Crystal	Symmetry	Case	Functional	Remark	Result
Ga₂O₃ (amorphous)	-	Ga atom (neighbours O at 1.81, 1.86, 1.88 and 1.96 Å; nearest metal Ga at 3.17 Å; 2.65 Å from the defect) at interstitial H (charge +1; as a hydroxyl; nearest metals Ga at 2.3 Å, Ga at 2.6 Å, Ga at 2.7 Å, Ga at 2.8 Å and Ga at 2.9 Å)	r2SCAN	not checked against measurements; a learned potential made the glass; includes a lasting rearrangement of the glass; without the cell's charged background, about 0.2 eV higher per unit of positive charge; with the core hole its sign may differ	initial-state chemical shift of the Ga 1s binding energy from its mean in the defect-free film 0.71 eV; initial-state Ga 1s core-level shift (CLS) from the same atom's binding energy in the pristine structure 0.50 eV
monoclinic zirconium oxide	P2₁/c	point defect Cᵢ, charge -1, spin 1/2, about C1 symmetry, nucleus: Zr with 7 O at 2.13 to 2.33 Å and 1 C at 2.19 Å, 2.19 Å from the atom with the most spin	r²SCAN on HSE06 geometries	this charge is never the stable one; the isotropic part lacks core polarization; in a test radical the isotropic part was over 25% off the all-electron value	⁹¹Zr anisotropic hyperfine coupling constant b (A∥ = a + 2b) -3.48 MHz
Ru(0001) (clean)	-	band of the rock of CH3 bonded to C (mixed with the twist of CH2 bonded to C and S; the higher in wavenumber of 2 such; one mode per cell) at the reacting site after the step EtSH → SEt* + H* (EtSH dissociates at a bond to H), cell area 1.0 nm²	PBEsol	not checked against measurements; the product may have lower forms	surface-normal component of the infrared intensity per cell 0.0 km/mol
single gas-phase pair of neutral He and W atoms	-	lowest electronic state found, classical scattering, repulsive part of the potential, He projectile on a stationary W target, lab-frame energy	scalar-relativistic r²SCAN	not checked against measurements	nuclear stopping power per unit atomic number density at 102 eV 7.41 eV Å²; nuclear stopping power per unit atomic number density at 307 eV 11.6 eV Å²; nuclear stopping power per unit atomic number density at 1022 eV 16.6 eV Å²; nuclear stopping power per unit atomic number density at 3065 eV 20.0 eV Å²
MgO (magnesium monoxide)	Fm-3m	point defect Pt(Mg), q = +2, defect density 1×10²⁰ cm⁻³, without phonon-carrier scattering	PBEsol (partly with r²SCAN force constants) + T-matrix and Boltzmann transport	the same calculation in r2SCAN missed its lab check on dopants that give free carriers; the defect's scattering is probably a little low	lattice thermal conductivity suppression (1 − κL/κL,0) at 300 K 34 %; 1/κ_defective − 1/κ_pristine at 300 K 9.7 m K/kW
gaseous GeHFCl2	-	name: dichlorofluorogermane	ωB97M-V//ωB97X-D3(BJ)	-	ΔE_relax (cation, neutral geometry → cation geometry) -0.74 eV
polar Pca2₁ Hf₀.₅Zr₀.₅O₂ with cation-site fractions of 12.5% Lu and 12.5% Ta	-	fully relaxed, one Hf₁₂Zr₁₂Lu₄Ta₄O₆₄ special quasirandom structure (SQS), single-domain, x_1 along the long axis and x_3 along P, with P referenced to fluorite	r2SCAN	not checked against measurements	stiffness matrix element C11 338 GPa; stiffness matrix element C22 387 GPa; stiffness matrix element C33 378 GPa; stiffness matrix element C23 124 GPa; stiffness matrix element C13 97 GPa; stiffness matrix element C12 129 GPa
non-crystalline InGaZnO₄ formed by cooling at 270 kelvin per picosecond	-	In atom (bonded to 5 O; 3.91 Å from the defect) at an O vacancy holding one H (charge -1; as H on metal; the missing O was bonded to 1 In, 1 Ga and 1 Zn; nearest metals Zn at 1.5 Å, Ga at 2.0 Å, In at 2.8 Å, In at 3.2 Å and Ga at 3.3 Å)	r2SCAN	not checked against measurements; a learned potential made the glass; it may ionize in a larger cell; metals trap two of the electrons, and in HSE06 such forms are almost never as stable as charge +1; without the cell's charged background, about 0.2 eV higher per unit of positive charge; with the core hole its sign may differ	initial-state chemical shift of the In 1s binding energy from its mean in the defect-free film -0.18 eV; initial-state In 1s core-level shift (CLS) from the same atom's binding energy in the pristine structure -0.11 eV
single Mo atom on freestanding 1T-PtSe₂ monolayer with one Se vacancy in the top Se layer	-	-	rev-vdW-DF2 on r²SCAN+rVV10 geometries	the same calculation in r2SCAN+rVV10 missed its lab check	energy of the transition state for crossing the sheet, with the free atom as zero -1.96 eV; transition-state energy for passing through the sheet, relative to an adatom on the pristine sheet -0.07 eV
SiH₃F adsorbed on the Si-terminated Mo₅Si₃(110) surface	-	-	detailed balance with unit sticking on optB88-vdW//rev-vdW-DF2	the same calculation in rev-vdW-DF2 missed its lab check on binding energies	base-10 logarithm of the desorption rate constant in s⁻¹ at 200 °C 4.8; base-10 logarithm of the desorption rate constant in s⁻¹ at 300 °C 6.8; base-10 logarithm of the desorption rate constant in s⁻¹ at 400 °C 8.2
monoclinic (P21/c) Hf0.5Zr0.5O2	-	stress-free, one quasi-random Hf16Zr16O64 cell	r²SCAN+rVV10	-	beta angle of the monoclinic unit cell 99.2 degrees; cell volume per cation 34.63 Å3
H/Ge(100)-(2×1) at 1 ML coverage (one H on each dimerized Ge)	-	band of the symmetric Si-C stretch of CH3 bonded to Si (one mode per cell) at the reacting site after the step Ge-H* + SiMe3(NMe2) → Ge-SiMe3* + HNMe2, cell area 1.3 nm²	PBEsol	not checked against measurements; the product may have lower forms; rough, from few k-points	total in-plane IR intensity per cell (both components added) 8.7 km/mol
Mo₂N (dimolybdenum nitride)	I4₁/amd	Ta diffusion via vacancies, substituting for Mo, as a complex with a vacant Mo site	PBEsol on r²SCAN geometries	not checked against measurements; the host's order may not be its lowest; the perfect host can distort, which makes this less sure	solute–vacancy binding energy (positive = attractive) 0.05 eV
single gas-phase pair of neutral Na and Ti atoms	-	most stable electronic state found, plus sign indicates excess positive charge on the Ti side	scalar-relativistic r²SCAN	-	electric dipole moment at an internuclear distance of 0.125 Å -0.77 D; electric dipole moment at an internuclear distance of 0.15 Å -0.44 D; electric dipole moment at an internuclear distance of 0.2 Å -3.35 D; electric dipole moment at an internuclear distance of 0.25 Å -3.75 D; electric dipole moment at an internuclear distance of 0.3 Å 3.74 D; electric dipole moment at an internuclear distance of 0.35 Å 4.05 D
polar orthorhombic (space group No. 29) ZrO₂ co-substituted with Y (3.12% of cation sites) and Ga (3.12% of cation sites) plus compensating O-site vacancies (1.56% of O sites)	-	fully relaxed, one Zr₃₀YGaO₆₃ SQS, uniform shift-across (SA) switching path through Pbcm, O passing through the cation planes	r2SCAN	the same calculation in r2SCAN+rVV10 missed its lab check; real films switch at far lower fields	Ec,int from the path's maximum slope, forward direction 13.9 MV/cm; intrinsic coercive field for backward switching, from the steepest slope of the energy path 13.5 MV/cm
wurtzite GaN	P63mc	Mn on Ga's site, charge 0, spin 2, about C3v symmetry, nucleus: Mn with 4 N at 1.91 to 2.01 Å, part of the defect and with the most spin	PBEsol on HSE06 geometries	-	spin density integrated over the atom's Voronoi cell 3.536 electrons
pristine TiN(100)	-	reaction Ru(PhEt)(Et-chd) → Ru(PhEt)* + Et-chd* (Ru(PhEt)(Et-chd) = (1-ethyl-1,4-cyclohexadiene)(ethylbenzene)ruthenium) at a full inhibitor layer of aniline (bound by aniline → C6H6N* + ½ H2; 4.5 per nm²), less one molecule per cell,, 1.78 nm² supercell, gas pressure 10 Pa	transition-state theory on r²SCAN+rVV10	not checked against measurements; a higher saddle may lie on the way; from a constrained structure, not a true saddle; its electronic state is in doubt; with estimated vibrations	log10 of the pre-exponential factor for the reaction from the adsorbed state in s⁻¹ at 250 °C 13.9; log10 of the first-order rate constant for reaction of the adsorbed species, in s⁻¹, at 250 °C -10.5
gas-phase dissociative electron attachment e⁻ + SeCl(SMe) → SeCl + SMe⁻	-	-	PBE0-D3(BJ)//ωB97X-D3(BJ)	not checked against measurements	0 K thermochemical threshold energy 0.78 eV
baddeleyite-type hafnium dioxide	-	point defect Bᵢ, total magnetization (μB): 0 for q = +1, 1 for q = 0	DD-r²SCAN + one-dimensional multiphonon theory with HSE06 coupling	one charge is never the lowest (negative U); from an extrapolated curve; near or past the s-wave limit, so it only shows fast capture; such values missed their lab check badly, and real capture can be far faster	direct nonradiative multiphonon electron capture cross section at T = 300 K, initial charge state +1 1.3e-12 cm²
half-Heusler MgNiBi	F-43m	r2SCAN structure	HSE06 + Boltzmann transport with a constant mean free path	the same calculation in r2SCAN missed its lab check	Hall carrier density at 295 K from the absolute value of the average Hall coefficient 2.98 ×10²² cm⁻³; Hall mobility μH at 295 K per nanometer of mean free path 1.87 cm²/(V s)
reaction NiCp2(g) + 3 SiH2I2(g) → NiSi2(s) + 2 CpH(g) + SiI2(g) + 4 HI(g)	-	-	CCSD(T) with measured sublimation enthalpies and rev-vdW-DF2's formation energy of the solid	-	ΔrH(298 K) 2.27 eV
gas-phase dissociative electron attachment e⁻ + InMeCl2 → InMeCl⁻ + Cl	-	-	ωB97M-V//ωB97X-D3(BJ)	not checked against measurements	0 K thermochemical threshold energy 1.86 eV
SiGe (F-43m) at a substitutional N doping level of 8.7×10²⁰ cm⁻³ (Ge-site dopant fraction x = 3.7%)	-	long-range-ordered alloy, periodic impurities in the neutral charge state, lattice vectors from r2SCAN before doping, defect point group 3m, SOC off	r2SCAN	not checked against measurements; another form is close in energy, and other methods may prefer it; other states lie between the host-like edges	calculated ΔEg on doping (host-like band edges) -0.016 eV
Mo(110) (clean surface)	-	surface Mo atom (bonded to H and 10 Mo; level with the adsorbate-free surface's top heavy atom; one of 2 alike) beside reacted SiH3(NiPr2) (split into C6H16NSi (on Mo) and H (on Mo)), θ = 0.89 nm⁻²	r²SCAN on r²SCAN+rVV10 geometries	other products may be lower	Mo Bader charge (ground state) 0.10 e; q_Bader(Mo) with the core hole (hole charge included) -0.34 e; max–min spread in initial-state Mo 3d5/2 chemical shifts among like atoms 0.06 eV
anatase (TiO₂)_8 containing 1 substitutional Sn at Ti positions	-	film orientation: (101), biaxial strain: 0%, SG: P-42m, axes: ideal anatase cell, T: 0 K, single domain, constant strain	LDA	the same calculation in r2SCAN+rVV10 missed its lab check	directionally averaged static relative permittivity εr 40.6; static k value in the film thickness direction 45.9; εs along a 49.4; static permittivity in the b direction 49.4; static εr along c 23.1
zincblende gallium monoarsenide	-	point defect Ba(Ga)	DD-RSH-CAM	-	shortest Ba–As bond length, q = +1 2.96 Å; Δr(Ba) from the lattice site, q = +1 1.28 Å; shortest Ba–As bond length, q = 0 2.93 Å; Δr(Ba) from the lattice site, q = 0 1.18 Å; shortest Ba–As bond length, q = -1 2.88 Å; Δr(Ba) from the lattice site, q = -1 1.10 Å
quartz (silicon(IV) oxide)	P3₂21	point defect Os(Si), total magnetization (μB): 2 for q = +2, 1 for q = +1	r2SCAN	the spin is unsure; such values missed their lab check	effective phonon energy ħΩ in charge state +2, along the +2/+1 configuration coordinate 23 meV; lattice relaxation energy in charge state +1, starting from the relaxed structure of charge state +2 1.35 eV; Huang–Rhys S of the final charge state +1 after a vertical transition at the geometry of charge state +2 37; effective phonon energy ħΩ in charge state +1, along the +2/+1 configuration coordinate 29 meV; full width at half maximum of the emission band at 0 K for electron capture at charge +2 0.58 eV
cubic diamond (carbon)	-	point defect Ce(C), with 1 × 10²⁰ cm⁻³ of charge-neutral defects	PBEsol (partly with r²SCAN force constants) + T-matrix and Boltzmann transport	the same calculation in r2SCAN missed its lab check; from a small supercell, whose images affect the defect strongly	phonon heat conductivity at a temperature of 200 K 411 W/(m·K); phonon heat conductivity at a temperature of 400 K 376 W/(m·K); phonon heat conductivity at a temperature of 600 K 349 W/(m·K)
CH₂CCHC* → CH₂C* + CHC* reaction on silicon-terminated PtSi(011) (axes b < a < c)	-	-	r²SCAN+rVV10//rev-vdW-DF2	the same calculation in rev-vdW-DF2 missed its lab check	transition-state energy relative to the adsorbed reactant 1.85 eV
amorphous Al₂O₃ surface bearing 7.2 OH groups per nm²	-	reaction Mo(CO)6 → Mo(CO)5* + CO at a full inhibitor layer of methanesulfonic acid (bound by MeSO3H + OH* → CH3SO3* + H2O; 3.6 per nm²), 1.11 nm² supercell, gas pressure 10 Pa	transition-state theory on ωB97M-V//r²SCAN+rVV10	not checked against measurements; an unconfirmed saddle; one patch of a glass that a learned potential made; the slab has a lower form; with estimated vibrations	log10 of the first-order rate constant for reaction of the adsorbed species, in s⁻¹, at 250 °C -13.8
Si₂H₆* dissociation to SiH₃SiH₂* + H* over Si-terminated TiSi(210) (lattice constants b < c < a)	-	-	harmonic transition-state theory on rev-vdW-DF2	this method missed its lab check on barriers; an adsorbate has partly split; the barrier may be far too high, as the path may not begin at the reactant's lowest pose	log10(k1/s⁻¹), forward step, T = 200 °C 9.0; log10(k1/s⁻¹), forward step, T = 300 °C 9.9; log10(k1/s⁻¹), forward step, T = 400 °C 10.5
Ti-doped antipolar orthorhombic Pbca ZrO₂ with 6.25% of the cation sites occupied by Ti	-	εxx = εyy = -1% referred to the polar phase's (111) plane, this phase's own lowest-energy orientation, one SQS realization, Zr₃₀Ti₂O₆₄	HSE06 on r²SCAN+rVV10 geometries	not checked against measurements	total energy relative to the ferroelectric orthorhombic (Pca2_1) film -8.0 meV per formula unit